First-principles data

Q: What does DFT (r2SCAN) give for tetragonal Mg-Ga-Al compound MgGa2Al (P4/mmm, No. 123)?
A: The principal EFG component V_zz at the Mg site is 0.12 ×10²¹ V/m², the electric field gradient asymmetry η at the magnesium nucleus is 0.00, the Mg NQCC (absolute value) is 0.558 MHz, the frequency of the uppermost Mg NQR line is 0.168 MHz, the principal EFG component V_zz at the Ga site is -2.87 ×10²¹ V/m² and the electric field gradient asymmetry η at the gallium nucleus is 0.46.

Task: estimate the DFT (r2SCAN) result for monoclinic Sr-Ag-Zn compound SrAg11Zn (C2/m, No. 12).
Answer: principal EFG component V_zz at the Sr site 0.28 ×10²¹ V/m², electric field gradient asymmetry η at the strontium nucleus 0.47, Sr NQCC (absolute value) 2.06 MHz, frequency of the uppermost Sr NQR line 0.337 MHz, principal EFG component V_zz at the Zn site -4.80 ×10²¹ V/m² and electric field gradient asymmetry η at the zinc nucleus 0.30

Q: What does DFT (r2SCAN) give for orthorhombic cesium lithium titanium fluoride (CsLiTiF6) (Pbcn, No. 60)?
A: The principal EFG component V_zz at the Li site is -0.049 ×10²¹ V/m², the electric field gradient asymmetry η at the lithium nucleus is 0.91, the Li NQCC (absolute value) is 0.048 MHz, the frequency of the uppermost Li NQR line is 0.027 MHz, the principal EFG component V_zz at the Ti site is 1.16 ×10²¹ V/m² and the electric field gradient asymmetry η at the titanium nucleus is 0.78.

Task: estimate the DFT (r2SCAN) result for orthorhombic LaSiP (Cmcm, No. 63).
Answer: principal EFG component V_zz at the La site 5.02 ×10²¹ V/m², electric field gradient asymmetry η at the lanthanum nucleus 0.20, La NQCC (absolute value) 25.0 MHz, frequency of the uppermost La NQR line 5.34 MHz, principal EFG component V_zz at the Si site 1.32 ×10²¹ V/m² and electric field gradient asymmetry η at the silicon nucleus 0.77

Q: What does DFT (r2SCAN) give for KTa(PO4)2 (P-3)?
A: The principal EFG component V_zz at the K site is 2.40 ×10²¹ V/m², the electric field gradient asymmetry η at the potassium nucleus is 0.00, the K NQCC (absolute value) is 3.50 MHz, the frequency of the uppermost K NQR line is 1.75 MHz, the principal EFG component V_zz at the Ta site is -1.71 ×10²¹ V/m² and the electric field gradient asymmetry η at the tantalum nucleus is 0.00.

Task: estimate the DFT (r2SCAN) result for tetragonal calcium zinc gallium silicide (CaZn2GaSi) (I-4m2, No. 119).
Answer: principal EFG component V_zz at the Si site -3.36 ×10²¹ V/m² and electric field gradient asymmetry η at the silicon nucleus 0.00

Q: What does DFT (r2SCAN) give for rhombohedral gold rhodium sulfide (AuRhS2) (R-3m, No. 166)?
A: The principal EFG component V_zz at the Rh site is 5.75 ×10²¹ V/m², the electric field gradient asymmetry η at the rhodium nucleus is 0.00, the principal EFG component V_zz at the S site is 3.26 ×10²¹ V/m², the electric field gradient asymmetry η at the sulfur nucleus is 0.00, the S NQCC (absolute value) is 5.46 MHz and the frequency of the uppermost S NQR line is 2.73 MHz.

Task: estimate the r2SCAN+U result for monoclinic iron(III) hydrogen pyrophosphate (P21/c, No. 14).
Answer: principal EFG component V_zz at the Fe site -5.04 ×10²¹ V/m², electric field gradient asymmetry η at the iron nucleus 0.33, principal EFG component V_zz at the H site 3.47 ×10²¹ V/m², electric field gradient asymmetry η at the hydrogen nucleus 0.11, H NQCC (absolute value) 0.240 MHz and frequency of the uppermost H NQR line 0.186 MHz

Q: What does DFT (r2SCAN) give for tetragonal Nb-Pd-Sn compound NbPd15Sn4 (P4/mmm, No. 123)?
A: The principal EFG component V_zz at the Nb site is 1.52 ×10²¹ V/m², the electric field gradient asymmetry η at the niobium nucleus is 0.00, the Nb NQCC (absolute value) is 11.7 MHz and the frequency of the uppermost Nb NQR line is 1.96 MHz.

Q: What does DFT (r2SCAN) give for TaRhIrPd (Pmmm)?
A: The principal EFG component V_zz at the Ta site is 4.59 ×10²¹ V/m², the electric field gradient asymmetry η at the tantalum nucleus is 0.77, the Ta NQCC (absolute value) is 352 MHz, the frequency of the uppermost Ta NQR line is 70.6 MHz, the principal EFG component V_zz at the Rh site is -3.70 ×10²¹ V/m² and the electric field gradient asymmetry η at the rhodium nucleus is 0.79.

Task: estimate the r2SCAN+rVV10 result for tetragonal perovskite cesium strontium chloride.
Answer: principal EFG component V_zz at the Cs site 6.87 ×10²¹ V/m², electric field gradient asymmetry η at the cesium nucleus 0.60, Cs NQCC (absolute value) 0.570 MHz, frequency of the uppermost Cs NQR line 0.118 MHz, principal EFG component V_zz at the Sr site 1.02 ×10²¹ V/m² and electric field gradient asymmetry η at the strontium nucleus 0.00

Task: estimate the DFT (r2SCAN) result for double perovskite Sr2CaReO6.
Answer: principal EFG component V_zz at the Sr site -4.53 ×10²¹ V/m², electric field gradient asymmetry η at the strontium nucleus 0.37, Sr NQCC (absolute value) 33.4 MHz, frequency of the uppermost Sr NQR line 5.50 MHz, principal EFG component V_zz at the Ca site 0.92 ×10²¹ V/m² and electric field gradient asymmetry η at the calcium nucleus 0.58

Q: What does DFT (r2SCAN) give for Ti3MoNi (Cmcm)?
A: The principal EFG component V_zz at the Mo site is -1.33 ×10²¹ V/m², the electric field gradient asymmetry η at the molybdenum nucleus is 0.63, the Mo NQCC (absolute value) is 0.709 MHz, the frequency of the uppermost Mo NQR line is 0.199 MHz, the principal EFG component V_zz at the Ni site is 2.41 ×10²¹ V/m² and the electric field gradient asymmetry η at the nickel nucleus is 0.13.

Q: What does DFT (r2SCAN) give for rhombohedral strontium aluminum germanide (SrAl3Ge3) (R-3, No. 148)?
A: The principal EFG component V_zz at the Sr site is -1.79 ×10²¹ V/m², the electric field gradient asymmetry η at the strontium nucleus is 0.00, the Sr NQCC (absolute value) is 13.2 MHz, the frequency of the uppermost Sr NQR line is 2.20 MHz, the principal EFG component V_zz at the Al site is 0.25 ×10²¹ V/m² and the electric field gradient asymmetry η at the aluminum nucleus is 0.47.

Task: estimate the DFT (r2SCAN) result for hexagonal K2CeSi3O9 (P63/m, No. 176).
Answer: principal EFG component V_zz at the Si site 3.02 ×10²¹ V/m² and electric field gradient asymmetry η at the silicon nucleus 0.92

Q: What does r2SCAN+rVV10 give for triclinic C18H12MnNO7 (P-1, No. 2)?
A: The principal EFG component V_zz at the N site is -4.33 ×10²¹ V/m², the electric field gradient asymmetry η at the nitrogen nucleus is 0.21, the N NQCC (absolute value) is 2.14 MHz, the frequency of the uppermost N NQR line is 1.72 MHz, the principal EFG component V_zz at the Mn site is 5.51 ×10²¹ V/m² and the electric field gradient asymmetry η at the manganese nucleus is 0.99.

Task: estimate the r2SCAN+rVV10 result for CuC4N2H4Cl2 (C2/m).
Answer: principal EFG component V_zz at the N site -6.50 ×10²¹ V/m², electric field gradient asymmetry η at the nitrogen nucleus 0.48, N NQCC (absolute value) 3.21 MHz, frequency of the uppermost N NQR line 2.80 MHz, principal EFG component V_zz at the H site 2.79 ×10²¹ V/m² and electric field gradient asymmetry η at the hydrogen nucleus 0.07

Task: estimate the DFT (r2SCAN) result for monoclinic CoGeS (P21/c, No. 14).
Answer: principal EFG component V_zz at the Co site -5.25 ×10²¹ V/m², electric field gradient asymmetry η at the cobalt nucleus 0.18, Co NQCC (absolute value) 53.3 MHz, frequency of the uppermost Co NQR line 11.4 MHz, principal EFG component V_zz at the Ge site 12.5 ×10²¹ V/m² and electric field gradient asymmetry η at the germanium nucleus 0.66

Task: estimate the r2SCAN+rVV10 result for orthorhombic radium zinc phosphide (Ra2ZnP2) (Ibam, No. 72).
Answer: principal EFG component V_zz at the Ra site -12.5 ×10²¹ V/m², electric field gradient asymmetry η at the radium nucleus 0.79, principal EFG component V_zz at the Zn site -0.25 ×10²¹ V/m², electric field gradient asymmetry η at the zinc nucleus 0.74, Zn NQCC (absolute value) 0.723 MHz and frequency of the uppermost Zn NQR line 0.200 MHz

Q: What does DFT (r2SCAN) give for orthorhombic Cs2TiO(P2O7) (Pnma, No. 62)?
A: The principal EFG component V_zz at the Ti site is -0.92 ×10²¹ V/m², the electric field gradient asymmetry η at the titanium nucleus is 0.59, the Ti NQCC (absolute value) is 5.49 MHz, the frequency of the uppermost Ti NQR line is 1.13 MHz, the principal EFG component V_zz at the P site is 5.91 ×10²¹ V/m² and the electric field gradient asymmetry η at the phosphorus nucleus is 0.79.

Q: What does DFT (r2SCAN) give for trigonal Mg-Pd-Cu compound Mg2Pd3Cu (P-3m1, No. 164)?
A: The principal EFG component V_zz at the Mg site is 0.12 ×10²¹ V/m², the electric field gradient asymmetry η at the magnesium nucleus is 0.00, the Mg NQCC (absolute value) is 0.598 MHz, the frequency of the uppermost Mg NQR line is 0.179 MHz, the principal EFG component V_zz at the Cu site is -0.29 ×10²¹ V/m² and the electric field gradient asymmetry η at the copper nucleus is 0.00.

Task: estimate the r2SCAN+rVV10 result for CsLaGeI6 (P312).
Answer: principal EFG component V_zz at the I site 19.9 ×10²¹ V/m², electric field gradient asymmetry η at the iodine nucleus 0.69, I NQCC (absolute value) 331 MHz and frequency of the uppermost I NQR line 92.1 MHz

Q: What does DFT (r2SCAN) give for rhombohedral strontium technetium fluoride (SrTcF6) (R-3, No. 148)?
A: The principal EFG component V_zz at the Sr site is 2.90 ×10²¹ V/m², the electric field gradient asymmetry η at the strontium nucleus is 0.00, the Sr NQCC (absolute value) is 21.4 MHz, the frequency of the uppermost Sr NQR line is 3.57 MHz, the principal EFG component V_zz at the Tc site is -3.57 ×10²¹ V/m² and the electric field gradient asymmetry η at the technetium nucleus is 0.00.

Task: estimate the DFT (r2SCAN) result for orthorhombic lanthanum aluminum germanide (La3Al2Ge2) (Immm, No. 71).
Answer: principal EFG component V_zz at the Al site 0.99 ×10²¹ V/m², electric field gradient asymmetry η at the aluminum nucleus 0.05, Al NQCC (absolute value) 3.51 MHz, frequency of the uppermost Al NQR line 1.05 MHz, principal EFG component V_zz at the Ge site -3.52 ×10²¹ V/m² and electric field gradient asymmetry η at the germanium nucleus 0.34